Calculated properties

MnCu2Ga (Fm-3m)
functional: r2SCAN meta-GGA
magnetic moment per atom: 1.0 μB per atom

Fe8Co2Si (C2/m), (100) surface, 20.6 Å film
functional: r2SCAN meta-GGA
magnetic moment per atom: 2.2 μB per atom

Fe2Al(110) surface (I4/mmm), 10.1 Å thick layer
functional: HISS
magnetic moment per atom: 1.9 μB per atom

CoMnS3 (P21/m)
functional: GGA-PBEsol
magnetic moment per atom: 0.5 μB per atom

Mn2Zn5, (001)-cut slab, t_film ≈ 10 Å, surface ∥ parent {11-23}_hex
functional: DFT-LDA
remark: not the ground state
magnetic moment per atom: 0.8 μB per atom

Ti10Mn8FeRu (I4/mmm)
functional: BEEF-vdW
magnetic moment per atom: 0.1 μB per atom

Co5Cu2(100) surface (Immm), 4.9 Å thick layer
functional: AM05
magnetic moment per atom: 1.2 μB per atom

PdNi3 (R-3m), (10-10) surface, 4.4 Å film
functional: r2SCAN meta-GGA
magnetic moment per atom: 0.7 μB per atom

Fe4Pt4Pd2Mn5Ni (P2/m)
functional: HSE06 hybrid DFT
remark: not the ground state
magnetic moment per atom: 2.3 μB per atom

FeRhNi2(100) surface (I4/mmm), 8.9 Å thick layer
functional: GGA-PBEsol
magnetic moment per atom: 1.3 μB per atom

PrIrGe(010) surface (Pnma), 4.4 Å thick layer
functional: PBEsol+SOC
magnetic moment per atom: 0.8 μB per atom

La3Co3Bi(0001) surface (P63/m), 4.2 Å thick layer
functional: GGA-PBEsol
magnetic moment per atom: 0.0 μB per atom

NaLi2CrO4 (I-42m)
functional: r2SCAN meta-GGA
magnetic moment per atom: 0.1 μB per atom

EuTiO3Cl, (100) film, about 9 Å thick
functional: vdW-DF2
magnetic moment per atom: 1.0 μB per atom

NpTe (Fm-3m), (110) surface, 10.8 Å film
functional: r2SCAN meta-GGA
remark: doubtful
magnetic moment per atom: 2.3 μB per atom

NbMnFeAl (F-43m), (110) surface, 6.2 Å film
functional: DFT-LDA
magnetic moment per atom: 0.5 μB per atom

MnCo3Ga2 (Cmmm), (010) surface, 17.8 Å film
functional: GGA-PBEsol
magnetic moment per atom: 0.7 μB per atom

Fe2Ir(001) surface (C2/m), 11.7 Å thick layer
functional: HSE06 hybrid DFT
magnetic moment per atom: 2.4 μB per atom

Co5Ir7 (Cmmm)
functional: HSE06 hybrid DFT
remark: doubtful: the cell isn't fully relaxed
magnetic moment per atom: 0.9 μB per atom

CoNiCu3(11-20) surface (R3m), 6.2 Å thick layer
functional: HSE06 hybrid DFT
magnetic moment per atom: 0.6 μB per atom

CuNb2O6(100) surface (P-1), 7.3 Å thick layer
functional: r²SCAN+D3(BJ)
remark: not the ground state
magnetic moment per atom: 0.1 μB per atom

Cs2MoOF5 (I4mm)
functional: HSE06 hybrid DFT
magnetic moment per atom: 0.1 μB per atom

Ni3Fe(110) surface (P4/mmm), 3.5 Å thick layer
functional: r2SCAN meta-GGA
magnetic moment per atom: 1.4 μB per atom

Mg3Ni2O6 (I4/mmm)
functional: r2SCAN meta-GGA
magnetic moment per atom: 0.2 μB per atom